{"compound": "HfC/CdTe (001) Schottky contact", "method": "r2SCAN meta-GGA", "interfacial energy per unit area (γ_int) [J m-2]": 1.37}
{"compound": "ZrB2/O-terminated diamond (111) Schottky contact", "method": "r2SCAN meta-GGA", "interfacial energy per unit area (γ_int) [J m-2]": -5.50}
{"compound": "Sc/β-Ga2O3 (-201) Schottky contact", "method": "r2SCAN meta-GGA", "interfacial energy per unit area (γ_int) [J m-2]": -7.78}
{"compound": "Y3Si5/Si (110) Schottky contact, with segregated Ir", "method": "r2SCAN meta-GGA", "interfacial energy per unit area (γ_int) [J m-2]": 0.28}
{"compound": "HfSi/Si (100) Schottky contact, with segregated Se", "method": "r2SCAN meta-GGA", "interfacial energy per unit area (γ_int) [J m-2]": 1.45}
{"compound": "InBi/InAlP2 (001) Schottky contact", "method": "r2SCAN meta-GGA", "interfacial energy per unit area (γ_int) [J m-2]": 0.46}
{"compound": "Ir on AlGaN2(000-1)", "method": "r2SCAN meta-GGA", "interfacial energy per unit area (γ_int) [J m-2]": 1.49}
{"compound": "Sc/O-terminated diamond (100) Schottky contact", "method": "r2SCAN meta-GGA", "interfacial energy per unit area (γ_int) [J m-2]": -7.21}
{"compound": "CuGa2/GaN (10-10) Schottky contact", "method": "r2SCAN meta-GGA", "interfacial energy per unit area (γ_int) [J m-2]": 1.19}
{"compound": "Cu2Sb/InGaAs2 (001) Schottky contact", "method": "r2SCAN meta-GGA", "interfacial energy per unit area (γ_int) [J m-2]": 0.59}
{"compound": "Ta3B4/β-Ga2O3 (001) Schottky contact", "method": "r2SCAN meta-GGA", "interfacial energy per unit area (γ_int) [J m-2]": 1.59}
{"compound": "Hf3Si2 on Si(111), with segregated Ga", "method": "r2SCAN meta-GGA", "interfacial energy per unit area (γ_int) [J m-2]": 1.00}
{"compound": "V5Si3/AlN (10-10) Schottky contact", "method": "r2SCAN meta-GGA", "interfacial energy per unit area (γ_int) [J m-2]": 3.03}
{"compound": "Ca/ZnS (001) Schottky contact", "method": "r2SCAN meta-GGA", "interfacial energy per unit area (γ_int) [J m-2]": -5.17}
{"compound": "Ag3Sb/3C-SiC (100) Schottky contact", "method": "r2SCAN meta-GGA", "interfacial energy per unit area (γ_int) [J m-2]": 1.65}
{"compound": "Ni3Sb/AlAs (110) Schottky contact", "method": "r2SCAN meta-GGA", "interfacial energy per unit area (γ_int) [J m-2]": 0.91}